Simulation summary

## NbWIr6 [P-6m2], +1% uniaxial strain along [0001]
WC results
density of states within about 0.2 eV of the Fermi level: 0.459 states/eV per atom